According to HSE06 on r2SCAN+rVV10 geometries, ZnO, layered hexagonal, buckling suppressed by constraint, Cd dopant on 41.7% of cation sites (fully relaxed Zn28Cd20O48 supercell, one special quasi-random structure) (remark: this method missed its lab check) has a calculated band gap (counting any defect levels) of 1.76 eV.